First-principles data

C_i at the asymmetric Σ17 61.9° (1 -5 5)/(-7 -1 1) GB in fluorite CoSi2, site ranked 76 of 107 by stability with a machine-learned interatomic potential (1 = most stable), 0.99 solute atoms/nm² by GGA-PBEsol (remark: not checked against measurements; may depend on the cell's size) → segregation energy relative to the most stable site in bulk CoSi2 (negative if bound) 1.25 eV
IrO2 (iridium dioxide) (space group P4_2/mnm, #136), He at a vacancy trap on the Ir sublattice by RPBE on rescaled r2SCAN geometries (remark: not checked against measurements) → log₁₀(N_vac/N_host) for a trapped He fraction of 0.5 at T = 100 °C -15.2, log₁₀(N_vac/N_host) for a trapped He fraction of 0.5 at T = 400 °C -8.5, log₁₀(N_vac/N_host) for a trapped He fraction of 0.5 at T = 800 °C -5.4
bare Co(0001), Cl atom (in ClHSi; bonded to Si) of reacted SiH3Cl (split into ClH2Si (on Co) and H (on Co)), coverage 1.19 per nm² by RPBE ΔSCF on r2SCAN+rVV10 geometries (remark: not checked against measurements; other products may be lower) → Cl 2p3/2 binding energy shift relative to Cl bonded to Si in gas-phase SiH3Cl (work function of the adsorbate-free surface added) -2.01 eV
rutile germania (space group P4_2/mnm, #136), germanium vacancy paired with germanium-site antimony, lowest formation energy configuration for each q by DD-r2SCAN (remark: the supercell may bias an open shell's anisotropy; not checked against measurements) → slope of defect formation energy vs. (001) biaxial tensile strain, charge state -2, Fermi level at VBM -362 meV/%, lowest slope of formation energy vs. tensile strain among defect orientations, uniaxial stress along [100], charge -2, Fermi level at the valence band maximum -107 meV/%, maximum strain derivative of the defect formation energy over orientations, uniaxial tension along [100], charge state -2, Fermi level at the VBM -82 meV/%